Calculated properties

1. BaTbAgS3 in C2/m: r²SCAN+rVV10 mean Bader atomic volume of silver 21.1 Å^3, mean Bader atomic volume of barium 25.6 Å^3, mean Bader atomic volume of terbium 16.1 Å^3, mean Bader atomic volume of sulfur 28.0 Å^3
2. NpPaSr2S6 in P21/c: r²SCAN+rVV10 mean Bader atomic volume of strontium 19.4 Å^3, mean Bader atomic volume of protactinium 18.5 Å^3, mean Bader atomic volume of neptunium 20.6 Å^3, mean Bader atomic volume of sulfur 31.2 Å^3
3. Pd8Ga in I4/mmm: r2SCAN mean Bader atomic volume of palladium 15.2 Å^3, mean Bader atomic volume of gallium 11.6 Å^3
4. Sc4Rh2PdGa in R-3m: r2SCAN mean Bader atomic volume of scandium 10.7 Å^3, mean Bader atomic volume of rhodium 25.6 Å^3, mean Bader atomic volume of palladium 23.4 Å^3, mean Bader atomic volume of gallium 22.2 Å^3
5. PtCoW in Imm2: r2SCAN mean Bader atomic volume of tungsten 13.5 Å^3, mean Bader atomic volume of cobalt 10.9 Å^3, mean Bader atomic volume of platinum 17.0 Å^3
6. AlCu2La6 in Immm: r2SCAN mean Bader atomic volume of lanthanum 30.5 Å^3, mean Bader atomic volume of copper 25.4 Å^3, mean Bader atomic volume of aluminum 38.2 Å^3
7. PtNi3Ge4 in Pm: r2SCAN mean Bader atomic volume of nickel 12.0 Å^3, mean Bader atomic volume of platinum 19.0 Å^3, mean Bader atomic volume of germanium 14.5 Å^3
8. Sr2YNbO6 in Fm-3m: r2SCAN mean Bader atomic volume of strontium 18.0 Å^3, mean Bader atomic volume of yttrium 11.4 Å^3, mean Bader atomic volume of niobium 8.6 Å^3, mean Bader atomic volume of oxygen 14.9 Å^3